First-principles data

gas-phase reaction As(NiPr2)3 → AsH(NiPr2)2 + iPrN=CMe2 / r2SCAN-D4//PBE0-D3(BJ) (remark: not checked against measurements) / one-step activation enthalpy at 298 K 233.4 kJ/mol
gas-phase reaction Al(N(CH3)2)2(iPr-amd) → AlH(N(CH3)2)(iPr-amd) + CH3NCH2, iPr-amd: N,N'-diisopropylacetamidinate / r2SCAN+rVV10//PBE0-D3(BJ) (remark: the same calculation in ωB97M-V missed its lab check on main-group barriers) / ΔH‡(298 K), single step 202.6 kJ/mol